Calculated properties

orthorhombic Sr$_{2}$La$_{2}$O$_{5}$ [Cmce, #64] was studied in PBE0, where its net spin moment equals 0.00 μ_B/atom.